DFT results

Calculations on Al2Hf5N8 [P-3m1] with r2SCAN yield a mean atomic volume of 11 Å3/atom. Calculations on NdFeSi [P4/nmm] (no spin) with r2SCAN yield a mean atomic volume of 19 Å3/atom. With PBEsol, we obtain for HfO2: polar orthorhombic HfO2 with 1 N, 1 Ti and 1 H added, and 1 Hf and 2 O removed, in charge state +2, structure 6ea8f5 an E_rel (start = 0) of -0.77 eV. Calculations on Be2PoTe [#156] (gap: HSE06, wavelength: 589, thickness: 500) with r2SCAN+rVV10 yield a calculated Kane energy at the minimum direct band gap of 3.40 eV. With r2SCAN, we obtain for ScGaTe3 [P63/mcm] a magnetic moment per atom of 0.0 μB/atom. Calculations on AgZnF3 [Pm-3m] with HSE06 yield a calculated lowest direct bandgap of 4.59 eV. Calculations on Ce2CsN3 [#164] with r2SCAN+rVV10 yield a magnetic moment per atom of 0.0 μB/atom. With PBE, we obtain for a neutral OV defect in 3C-SiC strained by (+0.8%, +0.8%, 0%) a zero-phonon transition energy of 1.291 eV, a Huang–Rhys parameter S of 0.957 and a Stark-shift dipole moment in the z direction of -1.60 D. With HSE06, we obtain for AuLi3Te2 [#72] a calculated lowest direct bandgap of 2.02 eV. With PBE, we obtain for Pt10Ni3Nb2 [#12] a crystallographic density Dx of 17.07 g/cm^3, an energy above the convex hull of competing phases of 79 meV/atom, a cohesive energy (E_coh) of 5.91 eV atom⁻¹ and a DOS(EF) of 0.87 per eV per atom. Calculations on CdPbTeO6 [#163] with HSE06 yield a calculated energy gap of 2.2 eV. Calculations on LaPd2Si2 [I4/mmm] with r2SCAN yield a formation enthalpy of -1.0 eV atom⁻¹.